| Compound | System | Theory | Remark | Areal density at saturation (limit: no sites left, or further molecules bound more than 0.7 eV less strongly than the first) [molecules per nm²] |
|---|---|---|---|---|
| HfO2(-111) (monoclinic, hydroxylated, terminal OH 2.3/nm², bridging OH 2.3/nm²) | inhibitor layer of butanethiol (bound by BuSH + OH* → C4H9S* + H2O), 1.31 nm² supercell | r²SCAN+rVV10 | this method missed its lab check on layers' densities and losses; the full layer is unfavourable at 200 °C and 100 Pa | 3.8 |